DFT results

DFT-LDA run on MnNiAs [F-43m], (110) surface, 8.0 Å film finished: average DOS within approximately ±0.2 eV of the Fermi level = 0.430 states/eV per atom, spin polarization ratio near the Fermi energy = 49.27 %, max. atomic spin moment ms = 4.022 μB